Compound & Space group & System & Method & Remark & Result \\
\hline
AgIn & P21/m, monoclinic & - & optB88-vdW & - & density of states N(E) averaged over approximately EF ± 0.2 eV 0.334 states/eV per atom; ⟨vF⟩ 10.22 10⁵ m/s \\
CuAu-ordered CuInS2 & P-4m2 & - & DFT (LDA) & - & isotropic shear modulus μ (Hill approximation) 28.62 GPa; E_Hill 77.19 GPa; c11 136.2 GPa; c12 46.75 GPa; c13 72.40 GPa; c33 108.3 GPa \\
PdPt5Ag2 & Immm & -1.6% uniaxial strain along [001] & DFT (r2SCAN) & - & frequency of the lowest Γ-point optical mode (negative values denote imaginary frequencies) 79.73 cm-1 \\
Cs2Y2S3Te & P3m1 & -1.5% biaxial strain in the (0001) plane & DFT (r2SCAN) & - & lattice parameter a 4.122 Å; lattice parameter c 16.72 Å; volumetric mass density 4.503 g/cm^3; average nearest-neighbor distance 2.990 Å; minimum first-shell coordination distance d_min of Y 2.773 Å; longest Y bond length in the first coordination shell 3.038 Å \\
In3GaAlN5 & R3m, rhombohedral & -1.5% equibiaxial strain in (10-10) & PET-OMat-S (machine-learned potential) & without LO-TO splitting & highest Γ-point phonon frequency 758 cm-1 \\
CdHg2ZnTe4 & R3m, rhombohedral & - & hybrid DFT (HSE06) & - & calculated direct band gap 0.576 eV; harmonic mean of the directional hole effective masses 0.118 m_0 \\
In8P7As & P3m1 & - & DFT (r2SCAN) & - & E_form -0.37 eV atom⁻¹ \\
WMo & R3 & - & DFT (r2SCAN) & - & V/N 16.0 Å³/atom \\
WAlS4 & Cmmm, orthorhombic & - & DFT-PBEsol & - & frequency of the lowest Γ-point optical mode (negative values denote imaginary frequencies) -137.9 cm-1 \\
CSi4 & Imma, orthorhombic & - & DFT (r2SCAN) & - & V/N 16.5 Å³/atom \\
CdZnSi2SbP3 & P1, triclinic & - & hybrid DFT (HSE06) & - & longest Si bond length in the first coordination shell 2.536 Å \\
RbScSbH & P3m1, trigonal & - & SevenNet-0+D3(BJ) (machine-learned potential) & - & V/N 29.7 Å³/atom \\